First-principles data

- C at the Σ7 (111) twist grain boundary in fcc Cu, one solute atom per 1.16 nm²: r2SCAN (remark: not checked against measurements) segregation energy to the free surface from an interstitial site in bulk copper, solute left where cleavage leaves it (negative if bound) 0.15 eV